DFT results

r²SCAN ΔSCF on r²SCAN+rVV10 geometries gives a surface Rh atom (bonded to 9 Rh, and to Br of the adsorbate; level with the adsorbate-free surface's top heavy atom; one of 3 alike) beside adsorbed atomic Br on clean Rh(111) surface (coverage 1.01 per nm²) a Rh 3d5/2 BE (vs. EF, one-point calibration to experiment) of 306.87 eV, a Rh 3d5/2 relative binding energy (substrate line set to zero) of -0.35 eV, an initial-state part of BE(Rh 3d5/2) − BE(substrate Rh 3d5/2) of -0.41 eV and a final-state (screening) contribution to the Rh 3d5/2 binding energy shift from the substrate line of 0.06 eV.